Computed values

formula; space group; case; functional; remark; electron affinity [eV]
Sc2O2ClBr; Pmm2; sheet, 3 layers; N12; doubtful; 4.75
orthorhombic Al2In3P4As; Imm2, #44; (010) slab, t_film = 8.1 Å; HISS; -; 3.95
orthorhombic Pb3TeO4I2; Amm2, #38; (010) slab, t_film = 11.4 Å; HISS+SOC; -; 4.40
monoclinic AuAsO3; C2/m, #12; (100) slab, t_film = 4.8 Å; HSE06; -; 4.68
Zr4S7Se; Cm; sheet, 3 layers; LDA; -; 5.60
TlAuI6; C2/m; (100) surface, 21.6 Å film; HSE06; -; 4.40
trigonal AlGa2InP4; P3m1, #156; (11-20) slab, t_film = 7.8 Å; HSE06; -; 3.57
monoclinic HgRbSbSe3; P21/c, #14; (001) slab, t_film = 8.4 Å; r2SCAN; -; 2.81